First-principles data

Within DFT-PBEsol, the band of the free N-H stretch of hydrogen-bonded NH2 bonded to Hf and Si (the lower in wavenumber of 2 such; one mode per cell) at the reacting site before the step N-H* + N-Hf(NH2)3* → (N)2Hf(NH2)2* + NH3 (earlier: HfCl4 binds at N-H and loses Cl as HCl, then NH3 replaces the grafted group's Cl with NH2, releasing HCl (three times)) on β-Si3N4(0001) (NH2: 6.0 nm⁻², NH: 6.0 nm⁻²) (simulation cell of 1.5 nm²) is found to have a mean bond distance of the stretching bonds of 1.028 Å.

Within DFT-r2SCAN, an O atom (bonded to 3 Ga; 3.57 Å from the defect) at interstitial H (charge +1; as a hydroxyl; nearest metals Ga at 2.3 Å, Ga at 2.4 Å, Ga at 2.7 Å, Ga at 2.7 Å and Ga at 3.0 Å) in amorphous Ga2O3 (remark: not checked against measurements; a learned potential made the glass; without the cell's charged background, about 0.2 eV higher per unit of positive charge; with the core hole its sign may differ) is found to have an O 1s binding energy shift in the initial-state approximation, relative to the O mean in the pristine film of 0.66 eV and an O 1s binding energy shift without final-state effects, relative to the same atom in the absence of the defect of 0.21 eV.

Within ωB97M-V/C-PCM//B3LYP-D4, the aqueous cleavage of the Si-Ge bond of Si(GeH3)3-GeH3 (a cluster model of SiGe) by F⁻ with NH4⁺ (3 further explicit waters, etchant at 1 mol/L, its parts already together, associative path) (remark: this method missed its lab check; the change with temperature is unreliable; ωB97M-V's barriers for Ge and SiGe are far above those from measured etch rates) is found to have a log10 of the pseudo-first-order Eyring rate constant per bond in s⁻¹ at 80 °C and 1 mol/L preassociated etchant of -5.8.

Within PBEsol ΔSCF on r2SCAN+rVV10 geometries, a Cl atom (in Cl4Ta; bonded to Ta; one of 2 alike) of the adsorbed product of the step O-H* + TaCl5 → O-TaCl4* + HCl on surface-hydroxylated m-HfO2(001) (7.6 OH_br/nm²) (θ = 0.95 nm⁻²) (remark: not checked against measurements; the product may have lower forms) is found to have a Cl 2p3/2 BE shift from the 5-atom average of Cl bonded to Ta in gas-phase TaCl5 of -2.16 eV.